Compound & Theory & Shortest Nb-Nb distance [Å] \\
\hline
the Σ3 (11-1)/(-1-15)[1-10] asymmetric tilt grain boundary in bcc Nb & r2SCAN & 2.55 \\